Relaxed structures from a DFT study of interstitial H near the interface of amorphous Al2O3 on bixbyite In2O3(001)

They can include metastable forms and reference structures, such as a clean host or a free molecule. Learned potentials proposed many of the starting structures, and made any amorphous part.

A periodic cell (Al88HIn96O276, net moment 1 μB), relaxed in HSE06:
461
Lattice="10.1571 10.1571 0 -10.1571 10.1571 0 0 0 26.5713" pbc="T T T"
O -3.716 3.994 0.176
O -3.716 14.151 0.176
O 1.943 4.494 0.258
O 1.944 14.652 0.258
O -6.288 9.491 0.362
O 3.869 9.491 0.362
In -7.48 7.783 0.955
In 2.677 7.783 0.954
In -2.29 2.691 1.125
In 0.084 4.952 1.088
In 0.21 9.842 1.079
In -2.29 12.848 1.124
In 0.085 15.11 1.087
In 0.21 19.999 1.079
In 2.709 2.793 1.245
In -2.546 7.761 1.15
In 7.611 7.761 1.15
In 2.709 12.951 1.245
In -4.803 5.439 1.273
In 5.354 5.439 1.273
In -4.868 10.734 1.252
In 5.289 10.734 1.252
O -0.848 1.245 2.104
O 1.193 6.433 2.143
O -3.845 9.097 2.134
O 6.312 9.097 2.134
O -0.848 11.402 2.103
O 1.193 16.591 2.143
O -5.969 14.207 2.243
O 4.188 14.207 2.244
O -6.152 6.799 2.331
O 4.005 6.798 2.331
O -8.445 9.173 2.417
O 1.712 9.172 2.416
O -1.42 4.136 2.485
O -3.362 6.348 2.529
O -1.084 8.668 2.477
O -1.42 14.293 2.484
O -3.362 16.506 2.529
O -1.083 18.826 2.477
O -6.497 11.503 2.554
O 3.661 11.504 2.554
O -3.663 11.89 2.632
O 6.494 11.89 2.633
O 1.367 3.635 2.684
O 1.367 13.794 2.684
In 2.649 5.248 3.32
In -2.335 10.285 3.33
In 7.822 10.286 3.331
In 2.649 15.406 3.32
In -0.182 2.678 3.688
In -4.637 7.769 3.672
In 0.48 7.762 3.652
In 5.52 7.77 3.671
In -0.182 12.835 3.687
In 0.48 17.92 3.652
In -5.246 12.842 3.768
In 4.912 12.842 3.768
In -7.495 10.316 3.997
In 2.662 10.316 3.996
In -2.366 5.229 4.065
In -2.366 15.386 4.064
O 1.347 1.704 4.837
O -1.051 6.811 4.805
O -6.153 8.73 4.759
O 4.004 8.73 4.758
O 1.347 11.861 4.834
O -3.718 13.843 4.827
O 6.439 13.842 4.829
O -1.051 16.968 4.804
O 3.655 4.141 4.913
O 1.727 6.362 4.88
O -3.369 9.193 4.855
O 6.788 9.193 4.855
O -1.413 11.435 4.868
O 8.743 11.435 4.869
O 3.655 14.298 4.914
O 1.728 16.52 4.88
O -3.839 6.442 5.235
O 6.319 6.442 5.234
O -8.905 9.115 5.208
O 1.252 9.114 5.206
O -0.955 4.038 5.261
O -6.061 11.495 5.28
O 4.097 11.495 5.279
O -0.954 14.195 5.26
In 0.153 0.5 6.224
In -2.383 2.7 6.232
In 2.684 2.708 6.23
In 0.155 5.59 6.225
In -7.487 7.782 6.217
In -2.404 7.784 6.212
In 2.67 7.781 6.216
In 7.753 7.784 6.211
In -4.931 9.97 6.211
In 5.227 9.971 6.21
In 0.153 10.656 6.223
In -2.384 12.857 6.23
In 2.685 12.865 6.229
In -4.94 15.062 6.242
In 5.218 15.062 6.243
In 0.155 15.749 6.224
O 1.267 4.053 7.206
O -6.063 6.443 7.198
O 4.094 6.443 7.197
O -0.977 9.125 7.174
O -3.818 11.522 7.179
O 6.339 11.522 7.182
O 1.268 14.213 7.205
O -0.977 19.282 7.173
O -6.516 9.208 7.543
O 3.641 9.207 7.541
O -1.041 1.731 7.638
O -3.362 4.129 7.558
O -1.427 6.367 7.553
O 1.334 6.82 7.644
O -3.751 8.757 7.621
O 6.406 8.758 7.62
O -8.443 11.444 7.584
O 1.716 11.443 7.577
O -1.043 11.888 7.634
O -3.363 14.286 7.555
O -1.427 16.525 7.552
O 1.333 16.978 7.644
O -6.133 13.827 7.673
O 4.024 13.827 7.675
In 2.68 5.247 8.434
In -2.405 10.329 8.401
In 7.752 10.329 8.401
In 2.68 15.406 8.435
In 4.862 7.798 8.749
In 0.497 2.708 8.763
In -5.297 7.799 8.751
In -0.209 7.789 8.76
In -4.588 12.865 8.773
In 0.492 12.87 8.755
In 5.57 12.867 8.777
In -0.21 17.948 8.759
In -2.39 5.252 9.091
In -7.482 10.327 9.106
In 2.676 10.326 9.101
In -2.391 15.41 9.088
O -3.745 6.829 9.833
O 6.412 6.829 9.831
O -1.044 3.669 9.866
O 1.326 8.763 9.889
O -1.435 9.216 9.926
O 8.722 9.218 9.926
O -3.37 11.449 9.933
O 6.789 11.449 9.936
O -6.143 11.892 9.928
O 4.013 11.893 9.932
O -1.045 13.832 9.865
O 1.325 18.922 9.885
O 1.707 4.131 9.978
O 3.635 6.389 9.957
O 1.706 14.291 9.979
O 3.632 16.55 9.96
O -3.79 4.072 10.299
O -0.967 6.438 10.325
O -6.075 9.159 10.313
O 4.084 9.158 10.309
O 1.244 11.525 10.325
O -3.793 14.23 10.295
O -0.968 16.599 10.323
O 1.251 1.368 10.351
In -2.377 2.72 11.279
In 2.678 2.688 11.343
In 0.136 4.882 11.299
In -4.911 5.613 11.276
In 5.247 5.611 11.278
In -7.477 7.83 11.299
In -2.433 7.799 11.273
In 2.685 7.817 11.295
In 7.722 7.8 11.271
In 0.116 10 11.297
In -4.966 10.696 11.322
In 5.196 10.694 11.322
In -2.386 12.882 11.276
In 2.68 12.855 11.338
In 0.134 15.05 11.299
In 0.117 20.163 11.298
O -3.869 9.145 12.221
O 6.289 9.145 12.221
O -6.026 14.201 12.164
O 4.132 14.203 12.165
O 1.233 6.423 12.345
O 1.234 16.599 12.344
O -0.985 1.376 12.373
O -1.017 11.532 12.362
O -1.407 4.126 12.632
O -3.359 6.374 12.596
O -1.06 8.778 12.627
O -3.751 11.978 12.627
O 6.422 11.976 12.632
O -1.405 14.28 12.633
O -3.357 16.53 12.595
O -1.066 18.937 12.624
O 1.352 3.651 12.743
O -6.129 6.882 12.678
O 4.03 6.874 12.678
O -8.481 9.199 12.655
O 1.692 9.16 12.664
H 1.33 11.464 12.695
O 1.352 13.841 12.745
O -6.54 11.468 12.84
O 3.645 11.461 12.844
In 2.734 5.272 13.38
In -2.493 10.291 13.427
In 7.672 10.292 13.427
In 2.739 15.442 13.385
In 0.389 7.746 13.788
In 0.385 17.915 13.784
In -0.166 2.73 13.91
In -4.638 7.747 13.924
In 5.518 7.747 13.923
In -5.243 12.89 13.856
In -0.164 12.887 13.912
In 4.924 12.894 13.858
In -2.288 5.313 14.144
In -2.286 15.469 14.144
In -7.594 10.219 14.278
In 2.561 10.214 14.29
O 3.816 4.245 14.807
O 3.819 14.402 14.808
O -1.243 6.986 14.855
O -3.172 8.954 14.873
O 6.985 8.955 14.871
O -1.241 17.143 14.852
O 4.169 9.049 14.984
O -5.988 9.051 14.978
O 1.056 1.405 15.071
O -3.44 3.57 15.087
O 1.053 11.571 15.105
O -3.442 13.728 15.085
O -4.042 6.143 15.242
O 6.117 6.145 15.243
O 2.14 6.277 15.248
O -1.484 11.281 15.196
O 8.675 11.28 15.198
O -4.358 11.402 15.205
O 5.799 11.403 15.21
O -0.817 4.163 15.322
O -0.814 14.318 15.323
O 2.147 16.433 15.252
O 1.098 8.901 15.433
O 1.103 19.054 15.43
Al -2.907 12.159 15.787
Al 7.252 12.157 15.79
Al -2.157 8.068 15.945
Al 8 8.067 15.943
Al -0.017 0.169 16.085
Al -5.378 10.291 16.084
Al -0.02 10.329 16.097
Al 4.78 10.291 16.088
O -6.819 11.311 16.246
Al -4.13 4.74 16.252
Al 3.05 4.923 16.28
O 3.337 11.308 16.255
Al -4.13 14.898 16.251
Al 3.053 15.079 16.283
O 1.597 3.86 16.413
O 1.6 14.018 16.423
Al 1.916 2.081 16.717
Al 0.05 4.765 16.713
Al 1.665 7.286 16.667
Al 1.916 12.237 16.731
Al 0.052 14.921 16.715
Al 1.667 17.443 16.667
O -1.02 9.056 16.92
O -1.017 19.212 16.914
O -5.528 14.252 17.118
O 4.63 14.251 17.12
O 0.103 6.496 17.188
O 0.105 16.652 17.188
O -2.699 4.875 17.394
O -3.093 7.601 17.357
O 7.066 7.603 17.358
O -2.699 15.032 17.393
O 0.639 1.066 17.524
O 0.636 11.222 17.54
O 2.846 6.113 17.637
O -4.585 9.895 17.584
O 5.574 9.894 17.587
O -2.855 12.215 17.556
O 7.304 12.215 17.559
O 2.849 16.271 17.64
O 1.461 8.487 18.024
O 1.462 18.645 18.022
O -0.396 3.931 18.309
O -0.397 14.087 18.312
Al -2.161 3.473 18.411
Al -2.566 6.32 18.401
Al -0.295 8.136 18.359
Al -2.162 13.629 18.41
Al -2.564 16.477 18.401
Al -0.295 18.293 18.354
O 2.453 2.77 18.461
O 2.455 12.925 18.469
Al -4.302 8.295 18.577
Al 5.857 8.294 18.578
Al -5.986 13.358 18.558
Al 4.172 13.358 18.561
Al -3.648 10.97 18.718
Al 6.51 10.969 18.72
O -6.013 7.99 18.976
O 4.144 7.988 18.974
Al 1.097 3.584 19.343
Al -7.557 8.707 19.349
Al 2.601 8.707 19.348
Al -9.395 10.858 19.265
Al 0.762 10.857 19.277
Al 1.097 13.741 19.346
Al 3.357 6.215 19.394
O -3.944 6.592 19.401
O 6.215 6.593 19.401
O -1.255 6.952 19.447
O -5.147 11.97 19.38
O 5.012 11.97 19.383
Al 3.36 16.373 19.395
O -1.253 17.11 19.447
O -3.336 9.407 19.595
O 6.822 9.407 19.597
O -0.415 9.533 19.608
O -0.415 19.693 19.601
O -3.221 3.905 19.724
O 4.29 4.564 19.655
O -3.221 14.062 19.724
O 4.291 14.721 19.657
O -7.698 10.415 19.763
O 2.46 10.414 19.768
O -2.441 11.599 20.046
O 7.718 11.6 20.048
O 0.302 2.189 20.157
O 1.883 4.876 20.243
O 0.302 12.348 20.165
O 1.884 15.032 20.247
O 2.118 7.322 20.305
O 2.117 17.478 20.305
Al -4.211 5.313 20.596
Al -4.211 15.47 20.596
Al -1.918 9.833 20.657
Al 8.242 9.832 20.656
Al -6.225 11.174 20.776
Al 3.933 11.173 20.778
Al -3.667 12.725 20.919
Al 6.489 12.725 20.92
O -5.868 6.262 21.215
O 4.29 6.261 21.214
Al -1.588 6.783 21.253
Al -1.587 16.94 21.252
Al 3.692 4.245 21.414
Al 3.691 14.402 21.415
O -7.056 12.637 21.509
O 3.102 12.637 21.512
Al -0.898 2.264 21.55
Al 1.671 6.162 21.638
Al -0.896 12.422 21.557
Al 1.671 16.319 21.638
O -2.844 5.677 21.734
O -4.624 11.388 21.738
O 5.534 11.388 21.74
O -2.844 15.834 21.734
O -2.257 8.372 21.797
O 7.902 8.372 21.797
O -6.415 9.502 21.781
O 3.743 9.502 21.783
O -4.706 14.106 21.788
O 5.451 14.106 21.789
O -0.098 6.12 21.996
O -0.975 10.693 22.015
O 9.184 10.692 22.013
O -0.098 16.277 21.997
O -2.399 2.945 22.111
O -2.399 13.103 22.111
Al -6.167 7.721 22.194
Al 3.991 7.72 22.194
O 0.146 3.391 22.487
O 0.146 13.548 22.494
O 2.491 4.676 22.68
O 2.492 14.833 22.684
Al 1.823 2.863 22.806
Al 1.825 13.02 22.809
O 2.407 7.35 22.867
O 2.407 17.508 22.867
O -8.656 11.137 22.952
O 1.501 11.136 22.952
Al -3.211 4.243 23.087
Al -3.211 14.401 23.086
Al -7.212 10.163 23.21
Al 2.945 10.162 23.21
Al -3.212 8.309 23.34
Al 6.946 8.309 23.339
Al 0.013 0.09 23.405
Al -0.184 4.957 23.395
Al 0.013 10.246 23.406
Al -0.185 15.116 23.397
O -4.929 7.739 23.484
O 5.229 7.738 23.484
Al -4.422 11.359 23.482
Al 5.735 11.359 23.483
O 0.124 8.587 23.965
O -3.252 10.035 23.982
O 6.906 10.034 23.982
O 0.124 18.744 23.965
O -6.04 11.087 24.133
O 4.117 11.086 24.133
O -1.713 4.697 24.163
O -4.02 5.397 24.18
O -3.991 12.898 24.176
O 6.167 12.898 24.177
O -1.714 14.854 24.163
O -4.021 15.554 24.18
O -2.199 7.411 24.441
O -2.199 17.568 24.442
Al 1.769 7.71 24.545
Al 1.769 17.868 24.545
O 1.642 3.163 24.587
O 0.87 5.88 24.557
O 1.645 13.318 24.59
O 0.87 16.038 24.558
O -7.648 9.359 24.662
O 2.509 9.359 24.663
O -0.662 1.065 24.784
O -0.662 11.222 24.785
Al -5.32 6.357 24.898
Al 4.836 6.357 24.898
Al 2.324 4.868 25.151
Al -2.65 5.836 25.243
Al 2.325 15.025 25.151
Al -2.65 15.994 25.244
O 4.106 4.592 25.29
O 4.107 14.75 25.292
Al -0.695 7.797 25.404
Al -2.226 10.517 25.38
Al 7.931 10.517 25.38
Al -0.694 17.955 25.404
O 3.145 6.821 25.465
O 3.146 16.979 25.465
Al 0.47 2.265 25.58
Al 0.47 12.422 25.581
Al -4.893 13.435 25.584
Al 5.264 13.435 25.585
Al -6.927 10.642 25.757
Al 3.23 10.641 25.758
O -4.124 6.725 26.296
O 6.032 6.724 26.296
O 0.889 8.089 26.335
O -1.534 9.163 26.322
O 8.624 9.164 26.323
O 0.889 18.246 26.335
O -5.942 12.172 26.441
O 4.216 12.172 26.442
O -1.359 6.359 26.542
O -8.566 11.341 26.534
O -3.207 11.324 26.531
O 1.591 11.341 26.535
O 6.95 11.324 26.531
O -1.359 16.517 26.542
O -0.576 3.227 26.568
O -0.576 13.385 26.568
